DFT results

PBE gives tetragonal Ru2MoTi in P4/mmm a DOS within ~0.2 eV of E_F of 0.787 states/eV per atom and an average band velocity magnitude at E_F of 4.240 10⁵ m/s.

r2SCAN predicts that orthorhombic Ti2NbTaSi4 in Pmmm (at 2.5 GPa) has an a-axis length of 3.552 Å, a b-axis lattice constant of 4.493 Å, a lattice constant c of 7.484 Å, a density of 6.701 g cm⁻³, an average nearest-neighbour interatomic distance of 2.562 Å and a mean distance between the tantalum site and the 12 closest atoms of 2.811 Å.

HSE06@PBE predicts that Sn2GeSiO8 in C2 (+0.75% biaxial strain in the (100) plane) has a theoretical minimum direct band gap of 4.451 eV.

r2SCAN predicts that Ge3Si7 in Cm has a theoretical minimum direct band gap of 1.117 eV.